- a-Ta20.6Bi4.4La3.8Zr2.5O68.8: r2SCAN+rVV10 (remark: a learned potential made the glass; this method failed its lab check; its conductivities tend to be low) Allen–Feldman (AF) thermal conductivity at room temperature 0.672 W m⁻¹ K⁻¹, 300 K thermal diffusivity 0.303 mm²/s
- a-Hf22.5Lu10.5Ti2.1O64.9: r2SCAN+rVV10 (remark: a learned potential made the glass; this method failed its lab check; its conductivities tend to be low) Allen–Feldman (AF) thermal conductivity at room temperature 0.798 W m⁻¹ K⁻¹, 300 K thermal diffusivity 0.320 mm²/s